Calculations on N₄NbZr₄ (space group I4/m, No. 87) (at the lattice parameters of Ti₄NbN₄) with r2SCAN yield a bulk modulus of 504 GPa.
Calculations on Mn6FeGaN2 (space group Fm-3m) with MACE-MPA-0 (machine-learned potential) yield a bulk modulus of 127 GPa.
Calculations on AgSb2Cl12 (space group P-1) with rVV10 yield a bulk modulus of 18 GPa.
With PET-OMAD-S (machine-learned potential), we obtain for Cu₄P₃Se₄ (space group P1̄, No. 2) a bulk modulus of 43 GPa.
Calculations on Mn3FeCo4 (space group P4/mmm) with MEAM (force field) yield a bulk modulus of 185 GPa.
With PET-OMat-S (machine-learned potential), we obtain for BaCdIrZn₆ (space group P3m1, No. 156) a bulk modulus of 55 GPa.
Calculations on Ti4CoPt (space group P4/mmm) with MACE-MPA-0 (machine-learned potential) yield a bulk modulus of 173 GPa.
Calculations on Au₃Ge (space group Imm2, No. 44) with PBEsol yield a bulk modulus of 113 GPa.
With PET-OMAD-S (machine-learned potential), we obtain for AlIn₅P₄Sb₂ (space group P3m1, No. 156) (at the lattice parameters of In₅AlAs₄Sb₂) a bulk modulus of 40 GPa.
With PBEsol, we obtain for AsO₆PbSb (space group P312, No. 149) a bulk modulus of 112 GPa.
With PBEsol, we obtain for Nb2CoCu (space group I4/mmm) a bulk modulus of 195 GPa.
Calculations on HfCr6P4 (space group P-6m2) with r2SCAN yield a bulk modulus of 233 GPa.
With PET-OMat-S (machine-learned potential), we obtain for AsAuSr (space group P6₃/mmc, No. 194) (at the lattice parameters of SrAuP) a bulk modulus of 77 GPa.
With PET-OMat-S (machine-learned potential), we obtain for In₃Pt₂ (space group P3̄m1, No. 164) a bulk modulus of 101 GPa.
Calculations on Ru₄Ta₃Zn (space group R3̄m, No. 166) with PBEsol yield a bulk modulus of 263 GPa.
With HSE06, we obtain for Lu₄SbSe₃ (space group I4/mmm, No. 139) a bulk modulus of 83 GPa.
With PET-OMat-S (machine-learned potential), we obtain for CoPt6Al (space group P4/mmm) a bulk modulus of 214 GPa.
Calculations on CaO₈SrY₄ (space group F4̄3m, No. 216) with HSE06 yield a bulk modulus of 118 GPa.
Calculations on Ga4As3N (space group Pm-3m) with GFN1-xTB (tight binding) yield a bulk modulus of 75 GPa.
With PET-OMat-S (machine-learned potential), we obtain for Na2SnSeTe (space group P21/m) a bulk modulus of 13 GPa.
With SevenNet-l3i5 (machine-learned potential), we obtain for TiScBr6 (space group R-3) a bulk modulus of 19 GPa.
With PBEsol, we obtain for C₂OZr₆ (space group P4₂/mnm, No. 136) a bulk modulus of 170 GPa.
With PBEsol, we obtain for Fe₂Pd₆V (space group Fmmm, No. 69) (remark: doubtful) a bulk modulus of 195 GPa.
Calculations on Sb₄Sc₅Se (space group I4/m, No. 87) (at the lattice parameters of Sc₅Sb₄Te) with PBEsol yield a bulk modulus of 63 GPa.